{"compound": "near-interface carbon interstitial in SiO2/4H-SiC(11-20)", "system": "0.7 Å into the amorphous SiO2 from interface 2, bonded to 1 C + 1 O at charge +2, bonded to 1 C + 1 O + 1 Si at charge -2", "method": "HSE06 hybrid DFT", "remark": "one site in one model; this method missed its lab check", "isotropic part of the 17O hyperfine tensor at the atom with the largest spin, charge state +1 [MHz]": -34.4}
{"compound": "amorphous InGaZnO4 capped with amorphous Al2O3", "system": "O atom (bonded to 3 Al at 1.76 to 1.86 Å; 3.8 Å from the defect's centre; 4.6 Å into the amorphous Al2O3 from the interface) at an O vacancy with added 2 F (charge 0; 2.3 Å into the amorphous Al2O3 from the interface) in a stack", "method": "PBEsol ΔSCF on HSE06 geometries", "remark": "atoms' shifts narrowly missed their lab check; one small model of the interface", "ΔEB(O 1s) referenced to the average line position inside the a-Al2O3 layer without the defect [eV]": -0.10, "O 1s core-level shift in the initial-state approximation, relative to the average for atoms inside the amorphous Al2O3 in the absence of the defect [eV]": -0.21, "final-state shift ΔEFS(O 1s) vs. the mean line inside a-Al2O3 without the defect [eV]": 0.11}
{"compound": "reaction Rh(cod)(Cp)* → Rh(cod)* + (Cp)* on Rh(111) precovered with 7.6 O per nm²", "system": "1.57 nm² cell, cod: 1,5-cyclooctadiene", "method": "harmonic transition-state theory on r²SCAN+rVV10//rev-vdW-DF2", "remark": "the same calculation in rev-vdW-DF2 missed its lab check on clean surfaces' barriers; the layer rearranges into a higher form than its reference, and a lower one may exist; the layer has a lower arrangement that the search missed; the energy of spin polarization is rev-vdW-DF2's; the search may have missed a lower arrangement of the layer; the path may rise further; only an estimate, as no saddle converged; the slab's lower magnetic state isn't used; may be too fast, as any rise to the separated fragments isn't counted", "log10 of the forward rate constant in s⁻¹ at 200 °C": 1.7, "log10 of the forward rate constant in s⁻¹ at 300 °C": 3.8, "log10 of the forward rate constant in s⁻¹ at 400 °C": 5.2}
{"compound": "Mn_4 cluster on the clean ZrN(100) surface", "system": "lowest flat-lying form", "method": "r²SCAN+rVV10", "min. d(Mn–Mn), intracluster [Å]": 2.82, "shortest interatomic distance to N in the surface [Å]": 2.10, "Bader net charge on the supported cluster (positive = electron-deficient) [e]": -0.03, "Hirshfeld-partitioned net spin moment on the supported cluster [Bohr magnetons]": 0.0, "adhesion energy relative to the free cluster frozen in its supported geometry (positive = bound) [eV]": 8.04}
{"compound": "α-quartz SiO2(0001) at an F density of 9.7 per nm²", "system": "etch step (*O)2SiF2 + Cl(g) → (*O)SiClF2 + *O• (Cl• breaking the Si-O back bond, from the Si side), 1.44 nm² cell", "method": "r²SCAN+rVV10", "remark": "without the halogen atom's spin-orbit coupling", "zero-point vibrational energy correction to the TS energy, with separated reactants as the zero of energy [eV]": -0.04, "ZPVE correction to the adsorption energy before reaction [eV]": 0.01, "ZPE(product) − ZPE(separated reactants) [eV]": -0.02}
{"compound": "MgO (magnesium oxide)", "system": "substitutional Li impurity at the Mg site (Li_Mg), charge +1, spin 1, about Cs symmetry, nucleus: O with 6 Mg at 2.08 to 2.14 Å, 2.95 Å from the atom with the most spin, mean of 2 alike", "method": "HSE06 hybrid DFT", "remark": "HSE06, which gave the structure, may spread the hole too far", "integrated p spin density inside the atomic PAW sphere [electrons]": 0.037}
{"compound": "GaN (gallium nitride)", "system": "Al-Zn pair (Al_Ga–Zn_Ga), charge 0, spin 1/2, about C1 symmetry, nucleus: N with 3 Ga at 1.95 Å and 1 Zn at 2.24 Å, with the most spin", "method": "r²SCAN on HSE06 geometries", "remark": "in a test radical the isotropic part was over 25% off the all-electron value", "isotropic ¹⁴N hfcc [MHz]": 27.1, "dipolar hyperfine coupling T of ¹⁴N (A∥ = A_iso + 2T) [MHz]": 18.9}
{"compound": "reaction Al(iPr-amd)(CH3)* → Al(iPr-amd)* + CH3* on Al/Cu-terminated η2-CuAl(001) (axes b < c < a)", "system": "iPr-amd: N,N'-diisopropylacetamidinate", "method": "rev-vdW-DF2", "remark": "this method puts whole depositions too far uphill", "energy change of the surface reaction, each species adsorbed on its own [eV]": 0.64}
{"compound": "interstitial H in amorphous In-Ge oxide (In:Ge = 5:1)", "system": "Fermi level at the conduction band minimum, against ½H2", "method": "r2SCAN meta-GGA", "remark": "a learned potential made the glass; not checked against measurements", "root-mean-square deviation of the formation energy from its site average, charge +1 [eV]": 0.26, "standard deviation of E_form across sites for q = -1 (only the hydride included at q = -1) [eV]": 0.23}
{"compound": "HCHO* dissociation to HCO* + H* on CO/Mo(110) with 12.5 CO species/nm²", "system": "1.12 nm² cell", "method": "harmonic transition-state theory on RPBE//rev-vdW-DF2", "remark": "the barrier may be too high, as the path starts above the reactants' lowest state", "base-10 logarithm of the per-site reverse rate constant in s⁻¹ at 300 °C and unit coverages": 7.0}
{"compound": "reaction IrCp(CO)2* → Ir(CO)2* + (Cp)* on Ir(211) precovered with 7.7 NH per nm²", "system": "1.82 nm² cell", "method": "optB88-vdW//rev-vdW-DF2", "remark": "the same calculation in rev-vdW-DF2 missed its lab check on clean surfaces' barriers; the barrier may be too high, as the path starts above the reactants' lowest state; the clean surface's value is doubtful", "ΔEa,app (covered − clean), with gas-phase reference states [eV]": 2.57}
{"compound": "an O vacancy with added 2 F near the interface of amorphous HfO2 on amorphous In2O3", "system": "2.0 Å into the amorphous HfO2 from interface 1", "method": "r2SCAN meta-GGA", "remark": "one site in one model; a lower state of another sort isn't counted; a lower structure may be missing; not checked against measurements", "binding energy of 2 F relative to free atoms (positive = bound), with the Fermi level at the valence band maximum of amorphous In2O3 [eV]": 6.75}
{"compound": "aqueous [RuO2(C3H3O4)(OH)(H2O)]", "system": "trigonal bipyramidal, triplet, ligand bound by 1 carboxyl O, protonated at carboxyl O; ligand, in any protonation state: malonate", "method": "B3LYP-D4/C-PCM with no outer waters", "O–H bond length for the most positively charged H [Å]": 0.975, "E_ZPE [kJ mol⁻¹]": 291.1, "number of atoms directly bonded to the ruthenium atom": 5}
{"compound": "NbSi2 (niobium disilicide)", "space_group": "P6_222", "system": "Au impurity, rich limits set by the pure elements or spontaneous vacancies, ignoring other compounds", "method": "PBEsol on r²SCAN geometries", "remark": "the same calculation in r2SCAN missed its lab check; this route is in doubt", "Nb-rich equilibrium activation enthalpy of diffusion via V_Nb, with its most stable site as the zero of energy [eV]": 11.26, "equilibrium activation energy for diffusion by the Nb vacancy mechanism, relative to its most stable site (Si-rich limit) [eV]": 6.68}
{"compound": "a-In–Ga–Zn–O with cation ratio In:Ga:Zn = 2:1:3", "system": "O atom (neighbours Ga at 1.84 Å (which has 4 O), In at 2.11 Å (5 O), In at 2.17 Å (5 O); 2.37 Å from the defect) at an O vacancy holding one H (charge +1; as H on metal; the missing O was bonded to 1 In, 1 Ga and 2 Zn; nearest metals Zn at 1.8 Å, Zn at 1.9 Å, In at 2.2 Å, Ga at 2.3 Å and Zn at 3.4 Å)", "method": "r²SCAN ΔSCF", "remark": "not checked against measurements; a learned potential made the glass; without the cell's charged background, about 0.2 eV higher per unit of positive charge", "O 1s binding energy relative to the average for oxygen in the defect-free film [eV]": 0.37}
{"compound": "the reaction Cu(P(CH3)3)(acac)* → Cu(acac)* + P(CH3)3* on Al-terminated θ-CuAl2(001) precovered with 5.5 C2H5 per nm²", "system": "1.83 nm² cell, acac: acetylacetonate", "method": "harmonic transition-state theory on r²SCAN+rVV10//rev-vdW-DF2", "remark": "the same calculation in rev-vdW-DF2 missed its lab check on clean surfaces' barriers; the surface itself rearranges; the layer rearranges into a higher form than its reference, and a lower one may exist; a lower path, on which other bonds change too, may exist; any barrier to entering the layer is left out; may be too fast, as any rise to the separated fragments isn't counted", "decadic logarithm of the reactive sticking coefficient at 300 °C in the absence of blocking by the layer": -3.7}
{"compound": "[Zr(C2H3O2)2(H2O)4]²⁺ dissolved in water", "system": "dodecahedral, singlet, ligand bound by 4 carboxyl O; ligand, in any protonation state: acetate", "method": "B3LYP-D4/C-PCM with no outer waters", "smallest bond length r(Zr–O) to a ligand carboxyl group [Å]": 2.212, "length of the longest zirconium–carboxyl oxygen bond [Å]": 2.229, "shortest Zr–Ow bond distance [Å]": 2.193, "longest Zr–O(H2O) bond [Å]": 2.258}
{"compound": "In-Ga-O in the amorphous phase (In:Ga at. ratio 2:1)", "system": "Ga atom (neighbours O at 1.86, 1.88, 2.00 and 2.01 Å; H at 1.90 Å; nearest metal In at 3.17 Å; 1.9 Å from the defect) at an O vacancy holding one H (charge +1; as H on metal; the missing O was bonded to 2 In and 1 Ga; nearest metals Ga at 2.0 Å, In at 2.1 Å, In at 2.2 Å, In at 3.4 Å and In at 3.6 Å)", "method": "r2SCAN meta-GGA", "remark": "not checked against measurements; a learned potential made the glass; includes a lasting rearrangement of the glass; without the cell's charged background, about 0.2 eV higher per unit of positive charge; with the core hole its sign may differ", "initial-state Ga 1s binding energy relative to the average for gallium in the defect-free film [eV]": 0.63, "defect-induced initial-state shift in the Ga 1s binding energy of the same atom [eV]": 0.49}
{"compound": "(0001) face of titanium with one niobium atom incorporated substitutionally in its first atomic layer", "method": "r²SCAN+rVV10 on rescaled rev-vdW-DF2 geometries", "remark": "the same calculation in rev-vdW-DF2 missed its lab check on pure metals; magnetic, but relaxed without spin; reference state: magnetic, but relaxed without spin", "segregation energy relative to the equivalent site 4.5 Å below the surface (negative if this site is favored) [eV]": -0.05}
{"compound": "pristine Cu(100)", "system": "gain peak (mostly the C-H stretch of CH3 bonded to N) in the infrared difference spectrum (after less before, reacting groups only, field normal to the surface, 20 cm-1 line width) of the step SiMe3(NMe2) → SiMe3* + NMe2*, 1.0 nm² cell", "method": "r²SCAN+rVV10", "remark": "not checked against measurements; the product may have lower forms", "integrated absorption intensity A gained per cell, as for one IR line of equal height [km/mol]": 56}
{"compound": "Si(SiH3)2(OH)-H + H3O⁺ (aq), acid hydrolysis of the Si-H bond (Si cluster)", "system": "3 further explicit waters, etchant at 1 mol/L, direct path with no adduct", "method": "r²SCAN-D4/SMD//B3LYP-D4", "remark": "this method missed its lab check; probably too high, as the hydronium must stay beside the bond", "Gibbs free energy of the reactant complex relative to the separated reactants at 25 °C [kJ mol⁻¹]": 26.7, "transition-state Gibbs energy with respect to the separated reactants at 25 °C (Si-O bond forming, Si-H bond breaking, 2 hydrogen transfers) [kJ mol⁻¹]": 98.3, "G(product complex) − G(separated reactants) at 25 °C [kJ mol⁻¹]": -40.2}
{"compound": "InGaZnO4 (IGZO)", "space_group": "P2/m", "system": "N-Sn pair (N_O–Sn_In), with its cations ordered, on the In site with 6 O neighbours at a mean 2.19 Å and the O site with 1 Ga + 3 In neighbours at a mean 2.15 Å, net spin 1 μB at charge +3 and 2 μB at charge +2, in a metastable form at charge +2", "method": "HSE06 hybrid DFT", "remark": "it has rearranged away from the named sites; one charge is never the lowest (negative U); the pair isn't bound at some charges; such values missed their lab check", "ΔE_rel at q = +3, initial geometry q = +2 [eV]": 1.35}
{"compound": "cubic yttrium oxide", "system": "Hf-N pair (Hf_Y–N_O), charge 0, C1 symmetry", "method": "r2SCAN meta-GGA", "d(N–Hf) at the defect [Å]": 2.036, "total spin moment m_spin [Bohr magnetons]": 0}
{"compound": "additional Cl atom in a-Al60Ti40", "system": "mean over cells, without zero-point energy", "method": "RPBE on rescaled r²SCAN geometries", "remark": "not checked against measurements; a site's energy may be too low, if the glass itself settled; a most stable site has a host atom moved to another place, and a lower one may have been missed; the glass itself settled at a site, which makes this unsure; a learned potential made the glass", "solution energy E_sol at the lowest-energy site (per atom, referenced to Cl2 gas) [eV]": -0.23}